Simulation summary

We ran r2SCAN+rVV10 on a vacuum-separated HfO2 (001) slab containing 6 cation planes and constructed from the tetragonal structure (space group P42/nmc) (indexed on a 3.6 × 3.6 × 5.2 Å cell, with 1 × (O added as a peroxide) on each face per 25 Å² cell) (remark: not checked against measurements; it may have no barrier to the lower form; only metastable; the k-mesh can miss a band edge) and found that its depth of the valence band maximum below the higher of the two surface vacuum levels is 7.46 eV, its ionization energy of the surface with the lower vacuum level is 7.35 eV, its χ (face with higher E_vac) is 3.06 eV, its electron affinity relative to the lower of the film's two vacuum levels is 2.95 eV and its computed energy band gap (counting any surface states) is 4.40 eV.

We ran r2SCAN+rVV10 on a free-standing (001) film of 2 cation layers cut from polar orthorhombic (Pca21) ZrO2 (polar axis c, 1×2 cell, with 1 × (O²⁻ added on the positive face and O²⁻ taken off on the negative face) per 53 Å² cell, faces named by its polarization as cut) (remark: not checked against measurements; the film left that phase as it relaxed, and what it became depends on the search; the k-mesh can miss a band edge) and found that its IE (positive polar face) is 7.39 eV, its ionisation energy at the polarisation's negative face is 7.12 eV, its EA of the positively polarized surface is 3.23 eV, its χ (P⁻ surface) is 2.95 eV and its computed energy band gap (counting any surface states) is 4.17 eV.

We ran r2SCAN+rVV10 on a vacuum-separated Hf0.5Zr0.5O2 (112) slab containing 12 cation planes and constructed from the tetragonal structure (space group P42/nmc) (indexed on a 3.6 × 3.6 × 5.2 Å cell, Hf and Zr in alternate planes, bare) (remark: not checked against measurements; it may have no barrier to the lower form; only metastable; the k-mesh can miss a band edge) and found that its ionization energy averaged over both surfaces is 6.51 eV, its mean electron affinity of the two faces is 2.41 eV and its computed energy band gap (counting any surface states) is 4.10 eV.